Relaxed structures from a DFT study of Zn substituting for Cu at the (211) twin boundary in θ-CuAl2

They can include metastable forms and reference structures, such as a clean host or a free molecule. Learned potentials proposed many of the starting structures, and made any amorphous part.

A slab (Al96Cu47Zn), relaxed in r2SCAN with the first 24 atoms held:
144
Lattice="6.8402 -4.8015 0 1.689 9.603 0 0 0 39.64" pbc="T T F"
Cu 1.571 2.317 17.955
Cu 2.416 7.118 17.955
Al 5.417 0.649 18.338
Al 6.262 5.45 18.338
Al 0.703 0.057 18.611
Al 1.547 4.858 18.611
Al 2.96 -1.743 18.666
Al 3.805 3.059 18.666
Al 6.166 -2.003 18.966
Al 7.01 2.799 18.966
Cu 3.075 0.682 19.226
Cu 3.92 5.484 19.226
Cu 1.445 2.041 20.403
Cu 2.289 6.843 20.403
Al 4.431 -0.789 20.708
Al 5.276 4.013 20.708
Al 5.963 -3.666 20.989
Al 6.808 1.135 20.989
Al 1.511 -0.405 21.178
Al 2.356 4.396 21.178
Al 3.778 1.839 21.382
Al 4.623 6.64 21.382
Cu 6.763 -1.296 21.505
Cu 7.607 3.505 21.505
Zn 7.116 2.756 6.242
Cu 6.264 -2.017 6.471
Al 3.358 1.107 6.87
Al 4.193 5.908 6.891
Al 6.181 0.408 6.955
Al 7.046 5.279 7
Al 1.686 3.526 7.063
Al 2.574 8.332 7.063
Al 4.039 -1.549 7.239
Al 4.874 3.26 7.277
Cu 0.914 1.201 7.478
Cu 1.724 6.031 7.47
Cu 2.397 -0.259 8.733
Cu 3.212 4.545 8.729
Al 6.271 -2.086 8.967
Al 7.105 2.723 8.981
Al 4.775 0.569 9.284
Al 5.599 5.361 9.298
Al 2.393 2.199 9.42
Al 3.236 7 9.423
Al 0.07 0.069 9.659
Al 0.897 4.876 9.657
Cu 3.917 -1.754 9.843
Cu 4.752 3.052 9.857
Cu 5.395 -3.223 11.066
Cu 6.234 1.578 11.073
Al 2.408 -0.241 11.273
Al 3.241 4.563 11.272
Al 0.892 2.426 11.591
Al 1.73 7.228 11.588
Al 5.385 -0.752 11.685
Al 6.231 4.053 11.685
Al 3.899 1.901 11.999
Al 4.747 6.701 11.992
Cu 0.051 0.096 12.222
Cu 0.892 4.897 12.226
Cu 2.395 3.426 13.388
Cu 3.239 8.225 13.381
Al 5.396 -3.161 13.615
Al 6.241 1.642 13.618
Al 3.894 -0.517 13.93
Al 4.739 4.284 13.931
Al 1.567 1.102 13.996
Al 2.409 5.902 14.001
Al 6.886 -1.027 14.347
Al 7.731 3.775 14.345
Cu 4.746 6.754 14.549
Cu 3.903 1.954 14.554
Cu 5.386 0.508 15.752
Cu 6.23 5.311 15.751
Al 2.402 3.473 15.914
Al 3.247 8.273 15.912
Al 6.879 -3.413 16.191
Al 7.722 1.388 16.196
Al 4.512 -1.816 16.404
Al 5.358 2.985 16.407
Al 3.058 0.779 16.673
Al 3.903 5.582 16.673
Cu 6.893 -0.931 16.895
Cu 7.739 3.871 16.893
Cu 5.307 0.255 22.737
Cu 6.152 5.056 22.738
Al 1.437 2.012 22.947
Al 2.282 6.813 22.946
Al 5.289 -2.232 23.386
Al 2.982 -0.616 23.352
Al 6.133 2.57 23.385
Al 3.827 4.186 23.352
Al 7.616 -0.129 23.689
Al 8.46 4.672 23.689
Cu 3.784 1.711 23.921
Cu 4.629 6.513 23.921
Cu 2.275 3.175 25.08
Cu 3.12 7.976 25.08
Al 5.282 0.172 25.29
Al 6.126 4.974 25.291
Al 6.778 -2.479 25.615
Al 7.622 2.322 25.614
Al 2.281 0.709 25.734
Al 3.125 5.511 25.734
Al 3.785 -1.953 26.026
Al 4.629 2.849 26.025
Cu 7.621 -0.153 26.241
Cu 8.465 4.648 26.241
Cu 5.281 -3.489 27.417
Cu 6.125 1.312 27.416
Al 2.284 3.128 27.643
Al 3.129 7.93 27.644
Al 6.116 -1.158 28.041
Al 3.775 0.471 27.961
Al 6.96 3.643 28.041
Al 4.62 5.273 27.96
Al 0.791 0.983 28.367
Al 1.635 5.785 28.366
Cu 3.779 -2 28.565
Cu 4.623 2.801 28.565
Cu 2.297 -0.526 29.792
Cu 3.142 4.276 29.792
Al 5.293 -3.508 29.982
Al 6.137 1.293 29.981
Al 0.778 3.425 30.212
Al 1.622 8.226 30.211
Al 3.148 1.79 30.335
Al 3.993 6.591 30.335
Al 4.648 -0.865 30.667
Al 5.493 3.937 30.666
Cu 0.773 0.964 30.917
Cu 1.617 5.765 30.916
Cu 6.137 -2.361 32.166
Cu 6.981 2.441 32.165
Al 2.435 -0.302 32.393
Al 3.279 4.498 32.392
Al 6.934 -0.046 32.589
Al 7.779 4.756 32.589
Al 4.589 1.697 32.65
Al 5.433 6.499 32.651
Al 1.742 2.348 32.754
Al 2.587 7.15 32.752
Cu 4.657 -0.751 33.157
Cu 5.501 4.051 33.156

A slab (Al96Cu47Zn), relaxed in r2SCAN with the first 24 atoms held:
144
Lattice="6.8402 -4.8015 0 1.689 9.603 0 0 0 39.64" pbc="T T F"
Cu 1.571 2.317 17.955
Cu 2.416 7.118 17.955
Al 5.417 0.649 18.338
Al 6.262 5.45 18.338
Al 0.703 0.057 18.611
Al 1.547 4.858 18.611
Al 2.96 -1.743 18.666
Al 3.805 3.059 18.666
Al 6.166 -2.003 18.966
Al 7.01 2.799 18.966
Cu 3.075 0.682 19.226
Cu 3.92 5.484 19.226
Cu 1.445 2.041 20.403
Cu 2.289 6.843 20.403
Al 4.431 -0.789 20.708
Al 5.276 4.013 20.708
Al 5.963 -3.666 20.989
Al 6.808 1.135 20.989
Al 1.511 -0.405 21.178
Al 2.356 4.396 21.178
Al 3.778 1.839 21.382
Al 4.623 6.64 21.382
Cu 6.763 -1.296 21.505
Cu 7.607 3.505 21.505
Cu 6.272 -1.973 6.477
Cu 7.116 2.829 6.477
Al 3.36 1.129 6.885
Al 4.203 5.93 6.885
Al 6.203 0.477 6.982
Al 7.048 5.28 6.98
Al 1.706 3.536 7.054
Al 2.55 8.338 7.054
Al 4.051 -1.524 7.246
Al 4.896 3.279 7.246
Cu 0.912 1.221 7.472
Cu 1.756 6.023 7.473
Cu 2.389 -0.257 8.721
Cu 3.234 4.545 8.721
Al 6.265 -2.081 8.967
Al 7.11 2.721 8.968
Al 4.765 0.569 9.301
Al 5.61 5.371 9.3
Al 2.395 2.204 9.425
Al 3.24 7.005 9.425
Al 0.069 0.076 9.654
Al 0.913 4.877 9.654
Cu 3.916 -1.745 9.848
Cu 4.76 3.056 9.847
Cu 5.396 -3.217 11.071
Cu 6.24 1.584 11.071
Al 2.408 -0.236 11.269
Al 3.253 4.565 11.269
Al 0.891 2.427 11.592
Al 1.735 7.229 11.592
Al 5.386 -0.745 11.687
Al 6.231 4.056 11.686
Al 3.903 1.906 11.992
Al 4.747 6.707 11.992
Cu 0.053 0.096 12.218
Cu 0.897 4.898 12.218
Cu 2.397 3.428 13.383
Cu 3.241 8.229 13.383
Al 5.398 -3.161 13.615
Al 6.242 1.641 13.615
Al 3.895 -0.514 13.931
Al 4.74 4.287 13.931
Al 1.565 1.104 13.999
Al 2.41 5.906 13.999
Al 6.888 -1.027 14.344
Al 7.733 3.775 14.344
Cu 3.903 1.957 14.552
Cu 4.748 6.758 14.551
Cu 5.387 0.509 15.749
Cu 6.231 5.311 15.749
Al 2.401 3.474 15.913
Al 3.246 8.275 15.913
Al 6.878 -3.412 16.192
Al 7.723 1.39 16.192
Al 4.513 -1.815 16.405
Al 5.357 2.987 16.405
Al 3.059 0.781 16.673
Al 3.903 5.583 16.672
Cu 6.893 -0.93 16.896
Cu 7.738 3.871 16.896
Cu 5.307 0.253 22.738
Cu 6.153 5.055 22.738
Al 1.437 2.01 22.947
Al 2.282 6.812 22.946
Al 5.29 -2.233 23.387
Al 2.982 -0.617 23.351
Al 6.131 2.569 23.381
Al 3.828 4.184 23.352
Al 7.617 -0.133 23.687
Al 8.461 4.671 23.689
Cu 3.784 1.71 23.919
Cu 4.629 6.511 23.92
Cu 2.276 3.173 25.08
Cu 3.121 7.973 25.08
Al 5.281 0.171 25.289
Al 6.127 4.972 25.289
Al 6.783 -2.483 25.617
Al 7.624 2.321 25.611
Al 2.283 0.707 25.733
Al 3.127 5.509 25.736
Al 3.784 -1.956 26.023
Al 4.629 2.849 26.023
Cu 7.621 -0.153 26.239
Cu 8.467 4.642 26.244
Cu 5.282 -3.495 27.415
Cu 6.127 1.314 27.406
Al 2.279 3.127 27.643
Al 3.131 7.923 27.643
Al 6.121 -1.158 28.044
Al 3.778 0.475 27.966
Al 4.619 5.265 27.953
Al 6.967 3.637 28.057
Al 0.796 0.978 28.362
Al 1.625 5.787 28.383
Cu 3.783 -2 28.559
Cu 4.623 2.798 28.566
Cu 2.313 -0.524 29.794
Cu 3.122 4.275 29.78
Al 5.286 -3.527 29.965
Al 6.137 1.292 29.97
Al 0.777 3.422 30.223
Al 1.641 8.222 30.232
Al 3.985 6.58 30.313
Al 3.164 1.798 30.367
Al 4.668 -0.858 30.657
Al 5.473 3.937 30.663
Cu 0.766 0.947 30.901
Cu 1.6 5.776 30.963
Cu 6.114 -2.387 32.136
Al 2.448 -0.284 32.386
Zn 7.009 2.366 32.399
Al 3.251 4.402 32.369
Al 6.987 -0.173 32.646
Al 7.784 4.779 32.606
Al 5.463 6.437 32.588
Al 4.487 1.689 32.759
Al 1.683 2.285 32.805
Al 2.762 7.101 32.764
Cu 4.664 -0.771 33.145
Cu 5.484 4.014 33.158

A slab (Al96Cu47Zn), relaxed in r2SCAN with the first 24 atoms held:
144
Lattice="6.8402 -4.8015 0 1.689 9.603 0 0 0 39.64" pbc="T T F"
Cu 1.571 2.317 17.955
Cu 2.416 7.118 17.955
Al 5.417 0.649 18.338
Al 6.262 5.45 18.338
Al 0.703 0.057 18.611
Al 1.547 4.858 18.611
Al 2.96 -1.743 18.666
Al 3.805 3.059 18.666
Al 6.166 -2.003 18.966
Al 7.01 2.799 18.966
Cu 3.075 0.682 19.226
Cu 3.92 5.484 19.226
Cu 1.445 2.041 20.403
Cu 2.289 6.843 20.403
Al 4.431 -0.789 20.708
Al 5.276 4.013 20.708
Al 5.963 -3.666 20.989
Al 6.808 1.135 20.989
Al 1.511 -0.405 21.178
Al 2.356 4.396 21.178
Al 3.778 1.839 21.382
Al 4.623 6.64 21.382
Cu 6.763 -1.296 21.505
Cu 7.607 3.505 21.505
Cu 6.271 -1.974 6.477
Cu 7.115 2.828 6.477
Al 3.359 1.127 6.885
Al 4.203 5.929 6.884
Al 6.202 0.476 6.982
Al 7.047 5.278 6.981
Al 1.705 3.535 7.054
Al 2.55 8.336 7.053
Al 4.05 -1.525 7.246
Al 4.895 3.277 7.246
Cu 0.911 1.22 7.472
Cu 1.755 6.021 7.472
Cu 2.389 -0.258 8.721
Cu 3.233 4.544 8.721
Al 6.265 -2.082 8.968
Al 7.11 2.72 8.968
Al 4.764 0.569 9.301
Al 5.609 5.37 9.3
Al 2.395 2.203 9.425
Al 3.24 7.004 9.425
Al 0.068 0.075 9.654
Al 0.912 4.876 9.654
Cu 3.915 -1.746 9.848
Cu 4.76 3.055 9.847
Cu 5.395 -3.218 11.071
Cu 6.24 1.583 11.071
Al 2.408 -0.237 11.269
Al 3.253 4.565 11.269
Al 0.89 2.426 11.592
Al 1.735 7.228 11.592
Al 5.386 -0.746 11.686
Al 6.23 4.055 11.686
Al 3.903 1.905 11.992
Al 4.747 6.707 11.992
Cu 0.052 0.096 12.218
Cu 0.897 4.897 12.218
Cu 2.397 3.427 13.383
Cu 3.241 8.229 13.383
Al 5.398 -3.161 13.615
Al 6.242 1.64 13.615
Al 3.895 -0.515 13.931
Al 4.739 4.287 13.931
Al 1.565 1.104 13.999
Al 2.41 5.905 13.999
Al 6.888 -1.027 14.344
Al 7.732 3.774 14.344
Cu 3.903 1.956 14.552
Cu 4.748 6.758 14.551
Cu 5.387 0.509 15.749
Cu 6.231 5.311 15.749
Al 2.401 3.474 15.913
Al 3.246 8.275 15.913
Al 6.878 -3.412 16.192
Al 7.723 1.389 16.192
Al 4.513 -1.815 16.405
Al 5.358 2.986 16.405
Al 3.059 0.781 16.673
Al 3.904 5.583 16.672
Cu 6.893 -0.93 16.895
Cu 7.739 3.871 16.895
Cu 5.307 0.253 22.739
Cu 6.151 5.056 22.737
Al 1.437 2.013 22.948
Al 2.28 6.812 22.945
Al 5.289 -2.233 23.384
Al 2.982 -0.616 23.352
Al 6.131 2.569 23.382
Al 3.828 4.186 23.352
Al 7.616 -0.131 23.691
Al 8.46 4.673 23.685
Cu 3.784 1.712 23.921
Cu 4.628 6.514 23.92
Cu 2.277 3.176 25.083
Cu 3.117 7.975 25.078
Al 5.283 0.174 25.291
Al 6.12 4.977 25.287
Al 6.778 -2.475 25.614
Al 7.621 2.32 25.61
Al 2.28 0.709 25.731
Al 3.129 5.511 25.737
Al 3.778 -1.944 26.024
Al 4.63 2.851 26.026
Cu 7.624 -0.152 26.248
Cu 8.457 4.646 26.232
Cu 5.273 -3.479 27.41
Cu 6.124 1.312 27.416
Al 3.123 7.938 27.649
Al 2.293 3.132 27.652
Al 3.763 0.485 27.973
Al 6.956 3.652 28.03
Al 4.618 5.279 27.966
Al 6.112 -1.154 28.052
Al 0.787 0.992 28.316
Al 1.641 5.784 28.371
Cu 3.768 -1.979 28.564
Cu 4.636 2.804 28.57
Cu 2.295 -0.516 29.825
Cu 3.151 4.272 29.803
Al 5.227 -3.507 29.96
Al 6.146 1.283 29.99
Al 0.791 3.469 30.221
Al 1.588 8.172 30.199
Al 3.998 6.595 30.344
Al 3.226 1.798 30.384
Al 4.663 -0.87 30.69
Al 5.493 3.926 30.694
Zn 0.771 0.936 30.924
Cu 1.627 5.767 30.932
Cu 6.17 -2.393 32.157
Cu 6.982 2.425 32.192
Al 3.268 4.519 32.401
Al 2.514 -0.292 32.501
Al 6.996 -0.078 32.626
Al 7.711 4.734 32.638
Al 4.625 1.654 32.707
Al 5.442 6.484 32.664
Al 2.606 7.2 32.736
Al 1.789 2.345 32.837
Cu 4.732 -0.797 33.194
Cu 5.459 4.014 33.187
